DFT results

[evGW0@r2SCAN] Cd3BeS2Se2 [R3m, #160], +0.5% (10-10) biaxial strain: calculated electronic band gap = 1.94 eV
[HSE06] MgZnS2 [I-42d]: calculated electronic band gap = 3.94 eV
[r2SCAN] AgCuW10 [Immm, #71]: calculated electronic band gap = 0.00 eV
[HISS] NbCsNa2O4 [I-42m, #121], -3% (001) biaxial strain: calculated electronic band gap = 6.24 eV
[sX-LDA] Cd2MgP2 [P-3m1, #164]: calculated electronic band gap = 0.54 eV
[CAM-B3LYP] Mg2STe [P3m1]: calculated electronic band gap = 5.07 eV
[HSE06] WTaSe3Te [P3m1, #156], +1.5% (0001) biaxial strain: calculated electronic band gap = 0.00 eV
[HSE06] Mg2SeTe [R-3m]: calculated electronic band gap = 1.14 eV
[HSE06] Cs2ZnF5 [P4/mmm], -2% biaxial strain in the (001) plane: calculated electronic band gap = 0.00 eV
[HSE06] Y2Pt3PdSi2 [P3m1], on the lattice of Y2Pt3PdGa2: calculated electronic band gap = 0.00 eV
[HSE06] Al4RuCuCo6 [I4mm, #107] (remark: doubtful: it relaxed to a cell whose proportions differ from the given one's by over 8%): calculated electronic band gap = 0.00 eV
[HSE06] Au3BaSi [I4mm, #107]: calculated electronic band gap = 0.00 eV
[PBEsol] CuIr2Nb [P4/mmm, #123]: calculated electronic band gap = 0.00 eV
[r2SCAN+SOC] InCu2Mg [P4/mmm, #123]: calculated electronic band gap = 0.00 eV
[HSE06] BiLaK2S4 [P2/m, #10]: calculated electronic band gap = 2.77 eV
[HSE06] MoSi2 [P4/mmm, #123], in the FeSi2 lattice: calculated electronic band gap = 0.00 eV
[DSH] rock-salt BaO [Fm-3m, #225], -2.4% (001) biaxial strain: calculated electronic band gap = 4.50 eV [measured: unstrained BaO (Fm-3m): band gap = 4.2 eV (single crystal)]
[HSE06+D3] HfLi2Cl6 [R-3, #148], [11-20] axis strained uniaxially by -2%: calculated electronic band gap = 5.55 eV
[r2SCAN+D4] Al4P2AsSb [P-4m2, #115]: calculated electronic band gap = 1.02 eV
[r2SCAN] Hf4SnPbAs6 [I-42m], on the lattice of Hf4PbGeAs6: calculated electronic band gap = 0.00 eV
[PBE0-1/3] TaCs3O2S2 [Imm2, #44]: calculated electronic band gap = 5.32 eV
[HSE06] Al3AuCa3Si2 [P-62m, #189]: calculated electronic band gap = 0.00 eV
[r2SCAN-L] Mg6Si2N [Fm-3m, #225]: calculated electronic band gap = 0.00 eV
[GW (G0W0@PBEsol)] Na2InGaS4 [I-4]: calculated electronic band gap = 3.63 eV